1. AlSb (F-43m) with Ge on 3.12% of the Al sites (5.4×10²⁰ cm⁻³), periodic array of neutral dopants, at the undoped r2SCAN+rVV10 lattice, no spin-orbit coupling: HSE06 on r²SCAN geometries (remark: not checked against measurements) spin-down (minority) shift on doping of the lowest branch of the split conduction band edge -0.335 eV, spectral weight (SW) of the lowest-energy minority-spin level arising from CBM splitting 13 %, doping-induced energy shift of the second-lowest CBM sublevel, minority spin 0.027 eV, minority-spin spectral weight of the second-lowest level of the split conduction band edge 85 %
2. heavily doped SiGe (F-43m) with 3.12% substitution of Si by O ([O] = 7.3×10²⁰ cm⁻³), ordered alloy, periodic array of neutral dopants, at the undoped r2SCAN lattice, site symmetry 3m, no spin-orbit coupling: HSE06 on r²SCAN geometries (remark: not checked against measurements; another form is close in energy, and other methods may prefer it) E(lowest split CBM level, doped) − E_CBM(undoped) -0.222 eV, spectral weight of the lowest sublevel of the split CBM 10 %, shift with doping of the next-to-lowest level of the split conduction band minimum (CBM) 0.105 eV, spectral weight of the second-lowest CBM-derived level 80 %
3. GaP (F-43m) with C on 3.12% of the Ga sites (7.7×10²⁰ cm⁻³), periodic array of neutral dopants, at the undoped r2SCAN lattice, no spin-orbit coupling: DFT-r2SCAN (remark: not checked against measurements) E(lowest split CBM level, doped) − E_CBM(undoped) -0.622 eV, spectral weight of the lowest sublevel of the split CBM 8 %, shift with doping of the next-to-lowest level of the split conduction band minimum (CBM) -0.085 eV, spectral weight of the second-lowest CBM-derived level 52 %, doping-induced shift of the third-lowest sublevel of the split conduction band edge 0.106 eV, spectral weight of the third-lowest level into which the conduction band edge splits 32 %
4. heavily doped GaSb (F-43m) with 3.12% substitution of Ga by Pb ([Pb] = 5.5×10²⁰ cm⁻³), periodic array of neutral dopants, at the undoped r2SCAN+rVV10 lattice, no spin-orbit coupling: DFT-r2SCAN (remark: not checked against measurements; its carriers are neither clearly free nor bound) E(lowest split CBM level, doped) − E_CBM(undoped) -0.283 eV, spectral weight of the lowest sublevel of the split CBM 19 %, shift with doping of the next-to-lowest level of the split conduction band minimum (CBM) -0.008 eV, spectral weight of the second-lowest CBM-derived level 79 %
5. F-doped 2H-WSe2 (P63/mmc) with 2.08% of Se sites substituted (6.7×10²⁰ cm⁻³), bulk layered crystal, periodic array of neutral dopants, at the undoped r2SCAN+rVV10 lattice, site symmetry m, no spin-orbit coupling: r²SCAN on r²SCAN+rVV10 geometries (remark: not checked against measurements; another form is close in energy, and other methods may prefer it) doping-induced conduction band edge shift ΔE_c for the lowest split level (majority spin) -0.001 eV, spectral weight of the lowest-energy component of the split conduction band edge E_c for majority-spin electrons 83 %, doping-induced conduction band edge shift ΔE_c for the second split level from the bottom (majority spin) 0.194 eV, majority-spin weight of the second-lowest level split from the CBM 8 %
6. oxygen-doped cubic BN (space group F-43m), 3.12% N-site substitution, 2.7×10²¹ cm⁻³, periodic array of neutral dopants, at the undoped r2SCAN lattice, no spin-orbit coupling: LAK on r²SCAN geometries (remark: not checked against measurements) E(lowest split CBM level, doped) − E_CBM(undoped) -0.693 eV, spectral weight of the lowest sublevel of the split CBM 31 %, shift with doping of the next-to-lowest level of the split conduction band minimum (CBM) 0.083 eV, spectral weight of the second-lowest CBM-derived level 67 %
7. Si (Fd-3m) with Se on 0.781% of the Si sites (3.9×10²⁰ cm⁻³), periodic array of neutral dopants, at the undoped r2SCAN lattice, no spin-orbit coupling: TASK on r²SCAN geometries (remark: not checked against measurements; its carriers are neither clearly free nor bound; the conduction band edge is ill-defined) E(lowest split CBM level, doped) − E_CBM(undoped) -0.229 eV, spectral weight of the lowest sublevel of the split CBM 45 %, shift with doping of the next-to-lowest level of the split conduction band minimum (CBM) 0.033 eV, spectral weight of the second-lowest CBM-derived level 30 %, doping-induced shift of the third-lowest sublevel of the split conduction band edge 0.209 eV, spectral weight of the third-lowest level into which the conduction band edge splits 23 %
8. hafnium-doped cubic SrTiO3 (space group Pm-3m), 6.25% Ti-site substitution, 1.0×10²¹ cm⁻³, periodic array of neutral dopants, at the undoped r2SCAN lattice, no spin-orbit coupling: DFT-r2SCAN (remark: not checked against measurements; forms that distort the whole host were lower) E(lowest split CBM level, doped) − E_CBM(undoped) 0.040 eV, spectral weight of the lowest sublevel of the split CBM 86 %, shift with doping of the next-to-lowest level of the split conduction band minimum (CBM) 0.268 eV, spectral weight of the second-lowest CBM-derived level 12 %